{"formula": "clean (110) surface of tungsten", "case": "reaction HfCpCl3 → Hf(C5H5)Cl2* + Cl* (HfCpCl3 = trichloro(cyclopentadienyl)hafnium) at a full inhibitor layer of aniline (bound by aniline → C6H6N* + ½ H2; 2.0 per nm²), cell footprint 1.48 nm², gas pressure set to 10 Pa", "xc": "transition-state theory on rev-vdW-DF2//r²SCAN+rVV10", "remark": "not checked against measurements; from a constrained structure, not a true saddle; the product can fall back, so it assumes a further step that takes 1 s; with estimated vibrations", "common logarithm of the net per-site reaction rate in s⁻¹ at 150 °C, competition from other reactions ignored": -5.0, "common logarithm of the net per-site reaction rate in s⁻¹ at 250 °C, competition from other reactions ignored": -6.9, "common logarithm of the net per-site reaction rate in s⁻¹ at 350 °C, competition from other reactions ignored": -8.2}
{"formula": "amorphous phase of SrTiO3", "case": "reaction Sr-O + H2O → Sr-OH + H-O of one molecule with one Sr-O bond, at a representative 2.59 Å Sr–O bond, with the attacked Sr coordinated by 7 O, and the leaving O by 1 Ti and 3 Sr at 106°, 110° and 118° to that bond", "xc": "r²SCAN+rVV10", "remark": "not checked against measurements; a learned potential made the glass; other bonds change too; the search is unsure in glasses with a metal", "insertion energy of the intact molecule from the gas phase to a site beside the bond in the empty glass [eV]": -0.27}